Simulation summary

Co₇Fe₆Mn [P2/m, no. 10] was studied in GGA-PBEsol, where its lattice constant a equals 2.426 Å, its lattice constant b equals 3.954 Å, its lattice constant c equals 15.99 Å and its β of the conventional cell equals 93.67 °.
Within PET-OMAD-S (machine-learned potential), Zn substituting for Al (site 1 of 3) in CuAl5 [P4/mmm] (1 in 20) is found to have a substitution energy of 0.09 eV.
Within GGA-PBEsol, N₈NbTa₃Zn₂ [R3̄m, no. 166] is found to have a shear modulus (Hill average) of 119.0 GPa, a Young's modulus (Hill average) of 302.3 GPa, a highest zone-centre vibration of the computed cell of 738.0 cm⁻¹, a Poisson's ratio (Hill average) of 0.271, a longitudinal speed of sound in a polycrystal of 6.530 km/s and a transverse speed of sound in a polycrystal of 3.662 km/s.
Within HSE06 hybrid DFT, Al₉Ga₂InP₆Sb₆ [Pm, no. 6] (long dopant–dopant distance) is found to have a calculated widest gap near the Fermi level of 1.111 eV, a calculated gap between filled and empty levels of 1.111 eV and an interaction energy of the pair (negative for attraction) of 0.012 eV.
A neutral Au vacancy in HfPdAu2 [Pmmn] (32-atom cell) was studied in GGA-PBEsol, where its density of states within about 0.4 eV of the Fermi level equals 0.414 states/eV per atom.
Te substituting for Se in Hf6CoSe2 [P31m] (1 in 6) was studied in DFT-LDA (remark: doubtful: it includes the strain energy of another functional's geometry), where its substitution energy equals 0.96 eV.
A neutral Te vacancy (site 3 of 4) in Cd2HgSeTe2 [P3m1] (36-atom cell, from the pure elements) was studied in MACE-MPA-0 (machine-learned potential), where its defect formation energy equals 1.04 eV.
Within vdW-DF, a two-dimensional (2D) nanosheet of InSSbTe₂ [Pm, no. 6] (1 monolayer) (remark: doubtful) is found to have an electron affinity of 4.80 eV.
Co substituting for Ir in ZrIrRhIn [I-4m2] (1 in 8) was studied in r2SCAN meta-GGA, where its lattice constant a equals 4.349 Å, its lattice constant c equals 7.141 Å, its mean distance from the doped site to its 12 nearest neighbours equals 2.877 Å and its change in volume per atom equals -0.626 %.
Sn substituting for As in Rb2AsP2 [Fmmm] (1 in 6) was studied in r2SCAN meta-GGA, where its lattice constant a equals 9.324 Å, its lattice constant b equals 9.785 Å, its lattice constant c equals 14.89 Å, its mean distance from the doped site to its 2 nearest neighbours equals 2.521 Å and its change in volume per atom equals 1.869 %.
The As_Ga defect (site 1 of 2) in hexagonal Ga₂S₃ (1-in-12 replacement) was studied in GGA-PBEsol, where its substitution energy equals 2.11 eV.
C₂SiTi [P4̄m2, no. 115] was studied in MACE-MPA-0 (machine-learned potential), where its lowest optical phonon at the zone centre (negative if imaginary) equals 119.0 cm⁻¹.
Within HSE12s, the Pb_Ge defect (next to 2 Ge, 4 Hf and 3 Zr) in ordered Hf₀.₅Zr₀.₅Ge [Pmc2₁, no. 26] (1-in-16 replacement) is found to have a density of states within about 0.4 eV of the Fermi level of 0.249 states/eV per atom.
Within r2SCAN meta-GGA, the Zn_Ag defect in Ag₂CdGeS₄ [I4̄2m, no. 121] (1-in-8 replacement) is found to have a lattice constant a of 5.665 Å, a lattice constant c of 11.45 Å, a mean distance from the doped site to its 4 nearest neighbours of 2.365 Å and a change in volume per atom of -0.231 %.
Within r2SCAN meta-GGA, the (101̄0) surface of AgPt₂ [P3̄m1, no. 164] (t_film = 11.9 Å) is found to have a work function of 5.13 eV.
A film with its surfaces parallel to the (110) planes of YZn₂Zr (thickness t ≈ 7 Å (ordered-cell indices), Dy substitution at the outermost Y sites) was studied in GGA-PBEsol, where its mean distance to the nearest neighbour equals 2.842 Å, its height between the outermost atoms equals 5.426 Å and its distance from a replaced site to the nearest atom of the rest of the film equals 3.101 Å.